Calculated properties

Crystal, Symmetry, Case, Method, Remark, Result
Ta3P6TeO24, R3, -, r²SCAN, -, percent expansion of the a axis for 1% volume expansion 0.22; axial strain ε_c (%) at a volume strain of 1% 0.57
Hf6ON, R-3, -, r²SCAN, without LO-TO splitting, highest phonon wavenumber at q = 0 (without LO–TO splitting) 534 cm-1
Y3C, No. 71, -, r2SCAN+rVV10, -, ω_max 440 cm-1; mean vibrational frequency 187 cm-1; Debye temp. (from avg. phonon frequency) 359 K; largest phonon band gap 81 cm-1; ZPE 34.8 meV atom⁻¹; specific heat capacity at constant volume c_V (T = 298 K) 0.329 J/g·K
Zr7O11N2, No. 1, -, r²SCAN, -, "highest electromechanical coupling k² in the thickness-shear mode 5.8 %; highest transverse thin-film piezoelectric coefficient e_31,f 1.64 C/m2; largest energy harvesting figure of merit e_31,f²/ε 9.7 GPa"
SrZn2P2, No. 164, -, r2SCAN + SOC, "The undoped crystal's own electrons and holes change the coefficient by 10 μV/K or more up to 10¹⁸ per cm³ at 900 K, and the second set's often at heavier doping and lower temperature too. Those values hang on the gap, and on giving electrons and holes the same relaxation time. r2SCAN usually makes a gap too narrow. HSE06 gives these bands a gap of 1.45 eV", 600 K thermoelectric power (TEP) without doping -165 μV K⁻¹; 900 K thermoelectric power (TEP) without doping -138 μV K⁻¹
BaCaSn, No. 129, absolute temperature 300 K, r²SCAN, -, cubic anharmonic force as a percentage of the harmonic force at classical thermal displacements 18; 100 × τ_4ph⁻¹/τ_total⁻¹ for heat-carrying modes 12; percentage contribution of tunneling to thermal conductivity 3
Zn4TeSe3, No. 160, holes, HSE06 + SOC, -, (PF/τ)_max (300 K) 3.9 ×10¹⁰ W/(m K² s); (PF/τ)_max (600 K) 6.9 ×10¹⁰ W/(m K² s); (PF/τ)_max (900 K) 9.5 ×10¹⁰ W/(m K² s)
La6FeGe2S14, No. 143, -, r²SCAN, -, vibrational Helmholtz free energy at 50 K 35 meV atom⁻¹; vibrational Helmholtz free energy at 100 K 31 meV atom⁻¹; vibrational Helmholtz free energy at 200 K 14 meV atom⁻¹; vibrational Helmholtz free energy at 298 K -14 meV atom⁻¹; vibrational Helmholtz free energy at 600 K -142 meV atom⁻¹; vibrational Helmholtz free energy at 1000 K -371 meV atom⁻¹
Ba3VS5, Pnma, -, r2SCAN+rVV10, -, vibrational Helmholtz free energy at 50 K 31 meV atom⁻¹; vibrational Helmholtz free energy at 100 K 26 meV atom⁻¹; vibrational Helmholtz free energy at 200 K 5 meV atom⁻¹; vibrational Helmholtz free energy at 298 K -28 meV atom⁻¹; vibrational Helmholtz free energy at 600 K -169 meV atom⁻¹; vibrational Helmholtz free energy at 1000 K -416 meV atom⁻¹
monoclinic rubidium molybdate, -, -, r²SCAN, -, Rb root mean square displacement (1D RMSD) at 0 K 0.053 Å; Mo root mean square displacement (1D RMSD) at 0 K 0.042 Å; O root mean square displacement (1D RMSD) at 0 K 0.074 Å
barium aluminum tantalate (Ba2AlTaO6), No. 166, -, r²SCAN, -, vibrational Helmholtz free energy at 50 K 62 meV atom⁻¹; vibrational Helmholtz free energy at 100 K 60 meV atom⁻¹; vibrational Helmholtz free energy at 200 K 49 meV atom⁻¹; vibrational Helmholtz free energy at 298 K 31 meV atom⁻¹; vibrational Helmholtz free energy at 600 K -63 meV atom⁻¹; vibrational Helmholtz free energy at 1000 K -243 meV atom⁻¹
Cu3MnSe4, No. 215, -, r²SCAN, -, shortest Mn–Se bond length 2.36 Å; shortest Cu–Se bond length 2.40 Å